First-principles data

TiHfN (space group P3m1) was studied in DFT (r2SCAN), where its N(EF) including spin-orbit coupling equals 0.86 per eV per atom and its cohesive energy per atom with spin-orbit coupling (SOC) equals 6.50 eV atom⁻¹.

Within DFT (r2SCAN), χ-phase Re24Ti5 is found to have a N(EF) including spin-orbit coupling of 0.84 per eV per atom.

Pb2GeSbS5 (space group Cmc21) was studied in r²SCAN+rVV10, where its N(EF) including spin-orbit coupling equals 0.12 per eV per atom.

Zn6AuAg (space group R-3) was studied in DFT (r2SCAN), where its N(EF) including spin-orbit coupling equals 0.23 per eV per atom.

Ir3TiY2 (space group P63/mmc) was studied in DFT (r2SCAN), where its N(EF) including spin-orbit coupling equals 0.41 per eV per atom and its cohesive energy per atom with spin-orbit coupling (SOC) equals 6.31 eV atom⁻¹.

Sc2Pt3Si2 (space group Pbam) was studied in DFT (r2SCAN), where its N(EF) including spin-orbit coupling equals 0.17 per eV per atom and its cohesive energy per atom with spin-orbit coupling (SOC) equals 5.94 eV atom⁻¹.

AgIr3La2Ge4 (space group P-4m2) was studied in DFT (r2SCAN), where its N(EF) including spin-orbit coupling equals 0.49 per eV per atom.

Within DFT (r2SCAN), CePuVN4 (space group P-1) is found to have a N(EF) including spin-orbit coupling of 0.47 per eV per atom.

Within r²SCAN+rVV10, SnAg2KBr8 (space group P-1) is found to have a N(EF) including spin-orbit coupling of 0.11 per eV per atom.

SnGa3Ir4Y2 (space group P-4m2) was studied in DFT (r2SCAN), where its N(EF) including spin-orbit coupling equals 0.43 per eV per atom.

Within DFT (r2SCAN), Hf3VIr12 (space group P4/mmm) is found to have a N(EF) including spin-orbit coupling of 0.59 per eV per atom and a cohesive energy per atom with spin-orbit coupling (SOC) of 6.98 eV atom⁻¹.

Sn2Pd7Y (space group I4/mmm) was studied in DFT (r2SCAN), where its N(EF) including spin-orbit coupling equals 0.33 per eV per atom.

Within DFT (r2SCAN), Ag8TeSe6 (space group Pmn21) is found to have a N(EF) including spin-orbit coupling of 0.012 per eV per atom.

Within DFT (r2SCAN), HfCuAu (space group P4/mmm) is found to have a N(EF) including spin-orbit coupling of 0.31 per eV per atom.

Sr2Pt3In4 (space group P-62m) was studied in DFT (r2SCAN), where its N(EF) including spin-orbit coupling equals 0.42 per eV per atom.

Within r²SCAN+rVV10, BiPb2I (space group R-3m) is found to have a N(EF) including spin-orbit coupling of 0.12 per eV per atom.